Ag3Sn, (100) film, about 7 Å thick, with Pd for the outermost Ag
functional: WC
remark: doubtful
density of states within about 0.2 eV of the Fermi energy: 0.369 states/eV per atom

LaCo<sub>2</sub>Ge in No. 166
functional: vdW-DF
remark: doubtful
density of states within about 0.2 eV of the Fermi energy: 0.721 states/eV per atom

Ag
functional: DFT (PBE)
density of states within about 0.2 eV of the Fermi energy: 0.274 states/eV per atom
Fermi velocity averaged over the Fermi surface: 13.92 10⁵ m/s

CoAg in No. 166
functional: revPBE
density of states within about 0.2 eV of the Fermi energy: 0.966 states/eV per atom
Fermi velocity averaged over the Fermi surface: 3.539 10⁵ m/s
spin polarisation near the Fermi level: -71.34 %
maximum spin magnetic moment on a single atom: 1.802 μB

NaFeO<sub>2</sub> in No. 166, (11-20) face, 7.1 Å slab
functional: WC
density of states within about 0.2 eV of the Fermi energy: 0.682 states/eV per atom
spin polarisation near the Fermi level: -44.45 %
maximum spin magnetic moment on a single atom: 3.376 μB

MoWSi<sub>4</sub> in No. 65, (100) face, 9.0 Å slab
functional: LDA (VWN)
density of states within about 0.2 eV of the Fermi energy: 0.461 states/eV per atom

W<sub>3</sub>GeSi<sub>5</sub> in No. 44
functional: DFT (PBE)
remark: doubtful
density of states within about 0.2 eV of the Fermi energy: 0.111 states/eV per atom

B2 CuZn, (110) face, 6.3 Å slab
functional: DFT (PBE)
density of states within about 0.2 eV of the Fermi energy: 0.374 states/eV per atom

beta-MnO<sub>2</sub>, (100) face, 11.1 Å slab
functional: DFT (PBEsol)
remark: not the ground state
density of states within about 0.2 eV of the Fermi energy: 0.280 states/eV per atom
spin polarisation near the Fermi level: 88.57 %
maximum spin magnetic moment on a single atom: 2.815 μB

PbHfNP in No. 160, sheet, 1 ML
functional: DFT (PBEsol)
density of states within about 0.2 eV of the Fermi energy: 0.356 states/eV per atom

Co2C in Pnnm, (001) surface, 4.2 Å film
functional: DFT-LDA
density of states within about 0.2 eV of the Fermi energy: 1.753 states/eV per atom

VSe<sub>2</sub> in No. 164
functional: r2SCAN meta-GGA
remark: not the ground state
density of states within about 0.2 eV of the Fermi energy: 0.422 states/eV per atom
Fermi velocity averaged over the Fermi surface: 2.655 10⁵ m/s
spin polarisation near the Fermi level: 45.94 %
maximum spin magnetic moment on a single atom: 1.101 μB